GGA-PBEsol predicts that BaZnGe₂O₆ (space group No. 148) has a static dielectric constant of 11.4.
MACE-MPA-0 (machine-learned potential) gives Ga₃Al₅PAs₇ (space group No. 160) an elastic constant C44 of 31.49 GPa, a Poisson's ratio (Hill average) of 0.302, a Vickers hardness (empirical estimate) of 5.471 GPa, a longitudinal speed of sound in a polycrystal of 5.621 km/s, a transverse speed of sound in a polycrystal of 2.995 km/s and an elastic Debye temperature of 349.7 K.
r²SCAN+SOC gives Ti2GaN (space group P63/mmc) (+1.6% uniaxial strain along [1-100], other dimensions held) a density of states within about 0.2 eV of the Fermi level of 0.416 states/eV per atom.
HSE predicts that Mn2Fe2PdNi3 (space group C2/m) has a net magnetic moment of 0.02 μB per atom.